Computed values

non-crystalline HfO2 carrying 6.7 OH per nm² of surface, F atom (bonded to Ti; accepting an H bond from O; one of 3 alike) of intact adsorbed TiF4, at a coverage of 0.84/nm² by PBEsol ΔSCF on r2SCAN+rVV10 geometries (remark: not checked against measurements; one small patch, and a learned potential made the glass; partly dissociated, with a bond stretched by over 18%; a bond of the surface opens) -> F 1s binding energy shift relative to F bonded to Ti in gas-phase TiF4 -3.38 eV